| compound | case | method | remark | result |
|---|---|---|---|---|
| amorphous HfO$_2$ with 6.7 OH/nm² | reaction O-H* + Hf(NMe2)4 → O-Hf(NMe2)3* + HNMe2 (Hf(NMe2)4 = tetrakis(dimethylamido)hafnium) at a full inhibitor layer of benzotriazole (bound by benzotriazole + OH* → C6H4N3* + H2O; 4.2 per nm²), less one molecule per cell,, 1.19 nm² cell | optB88-vdW//r2SCAN+rVV10 | not checked against measurements; a surface atom is drawn up, over an unknown barrier; one patch of a glass that a learned potential made | ΔE, separated reactants → adsorbed products 0.22 eV; E(separated products) − E(separated reactants) -0.37 eV |
| clean (0001) facet of Ru | reaction Si(NCO)4 → Si(NCO)3* + NCO*, 1.01 nm² cell | RPBE//r2SCAN+rVV10 | not checked against measurements | E(adsorbed products) − E(separated reactants), with the surface annealed 0.25 eV |